Within HSE, Mg2RhO2(BO3) in Pbam is found to have a calculated energy gap of 3.5 eV. Within HSE, Sr5Sb2OS in P4/mmm is found to have a calculated energy gap of 1.6 eV. Within r2SCAN+rVV10, C12H8B2I2 in C2/m is found to have a calculated energy gap of 1.8 eV. Ba2PuO3 in Cmc21 was studied in HSE, where its calculated energy gap equals 1.0 eV.